{"compound": "C_O near the interface of an a-SiO2 layer on a-InGaZnO4 (model #2)", "system": "distance from interface 2 into the amorphous InGaZnO4: 3.4 Å", "method": "HISS", "remark": "one site in one model; the glass itself may hold the carrier; includes a wider rearrangement of the stack; an unsure charge correction; its depth differs with its charge; the same calculation in HSE06 missed its lab check", "+6/+4 trap level above the valence band edge of amorphous InGaZnO4 [eV]": 2.62}
{"compound": "Al on Ga's site near the interface of amorphous Al2O3 on amorphous InGaZnO4", "system": "2.2 Å into the amorphous InGaZnO4 from interface 1, at a site bonded to 5 O", "method": "HSE06", "remark": "one site in one model; a metastable level; includes a wider rearrangement of the stack; this method missed its lab check", "+1/0 trap level above the valence band edge of amorphous InGaZnO4 [eV]": 0.89, "EC − Et (+1/0, a-InGaZnO4) [eV]": 1.73, "+1/0 trap level above the valence band edge of amorphous Al2O3 [eV]": 0.48, "EC − Et (+1/0, a-Al2O3) [eV]": 4.96}